Computed values

Within r2SCAN, Pa5N7Te3 (space group P4/nmm) (element: Te) is found to have a principal EFG component V_zz at Te of 7.62 10²¹ V/m² and an EFG asymmetry parameter η at Te of 0.00.